Simulation summary

Compound; Symmetry; System; Method; Remark; Enthalpy of formation [eV atom⁻¹]; measured
intermetallic CoNi2Sn6; I4/mmm; -; PBE; -; -0.1; -
Ti3ZrSe6Te2; Pm; -; PBE+D3(BJ); -; -1.1; -
Cd5STe4; R3m; -; PBEsol; -; -0.4; -
ZrCrN2 (zirconium chromium nitride); P4/mmm; -; r²SCAN; -; -1.4; -
intermetallic IrCu5; C2/m; -; SevenNet-0 (machine-learned potential); -; 0.1; -
intermetallic LiAg2Sn; P42/mmc; -; MACE-MPA-0 (machine-learned potential); -; -0.1; -
Sc2AlGaN4 (scandium aluminum gallium nitride); P-1; P-1 ordered phase, 80% dissimilar pairs; PET-OMat-S (machine-learned potential); -; -1.2; -
D03 Cu3Sn; -; -; LDA; -; 0.1; Cu3Sn (orthorhombic Cu3Ti type, Pmmn): formation enthalpy -32.8 kJ/mol
B8N7As; Fmm2; -; vdW-DF-cx; doubtful: it includes the strain energy of another functional's geometry; -0.9; -
intermetallic InCuAu2Sn2; Immm; -; PBEsol; -; -0.1; -
Sn3SO6; Cmcm; -; r2SCAN+rVV10; -; -1.5; -
NbW3Se8 (niobium tungsten selenide); Pmm2; -; r2SCAN+D3(BJ); -; -0.7; -
MgZn2O3 (magnesium zinc oxide); Cm; Cm ordered phase, 50% dissimilar pairs; SevenNet-l3i5+D3(BJ) (machine-learned potential); -; -1.9; -
intermetallic K2Mg5Sn3; I4/mmm; -; PET-OMAD-S (machine-learned potential); -; -0.2; -
Ti2AlN3 (titanium aluminum nitride); P63mc; -; MACE-MPA-0 (machine-learned potential); -; -1.4; -
Nb3MoS8 (niobium molybdenum sulfide); P-6m2; -; TPSS; doubtful: it includes the strain energy of another functional's geometry; -1.0; -